{"compound": "amorphous In-Ga-O with In:Ga = 1:2", "system": "O atom (bonded to 2 In and 2 Ga; 2.74 Å from the defect) at an O vacancy with one H 3.4 Å away (charge +1; as H on metal; the missing O was bonded to 1 In and 3 Ga; the metals nearest to the vacant site are Ga at 1.8 Å, Ga at 2.0 Å, Ga at 2.2 Å, In at 2.7 Å and Ga at 3.3 Å)", "method": "HSE06 on r2SCAN geometries", "remark": "such values missed their lab check; a learned potential made the glass", "¹⁷O C_Q [MHz]": -2.16}
{"compound": "amorphous In-Ga-Zn oxide (In:Ga:Zn = 2:3:1)", "system": "O atom (bonded to 2 In, 1 Ga and 1 Zn; 3.02 Å from the defect) at interstitial H (charge -1; as a hydroxyl; nearest metals Ga at 2.5 Å, In at 2.7 Å, Ga at 2.9 Å, In at 2.9 Å and Ga at 3.1 Å)", "method": "r²SCAN", "remark": "such values missed their lab check; a learned potential made the glass; metals trap two of the electrons, and in HSE06 such forms are almost never as stable as charge +1", "¹⁷O C_Q [MHz]": -1.28, "asymmetry η_Q of the quadrupole coupling tensor": 0.56}
{"compound": "amorphous In-Ga-O with In:Ga = 2:1", "system": "O atom (bonded to 2 In and 1 Ga at 1.86 to 2.17 Å), quenched structure 3, no defects", "method": "r2SCAN with semicore states", "remark": "such values missed their lab check; a learned potential made the glass", "¹⁷O C_Q [MHz]": -4.42}
{"compound": "amorphous In-Zn oxide (In:Zn = 2:1)", "system": "O atom (bonded to 3 In and 2 Zn; 2.76 Å from the defect) at an O vacancy holding one H (charge +1; as H on metal; the missing O was bonded to 3 In; nearest metals In at 2.0 Å, In at 2.3 Å, In at 2.4 Å, In at 3.1 Å and In at 3.2 Å)", "method": "LAK on r2SCAN geometries", "remark": "such values missed their lab check; a learned potential made the glass; the structure isn't a minimum in HSE06; the sign means little, as η is near 1", "¹⁷O C_Q [MHz]": -1.48}